Calculated properties

PdRhSe₃ (R3̄, no. 148)
functional: DFT-r2SCAN
energy of formation: -0.4 eV per atom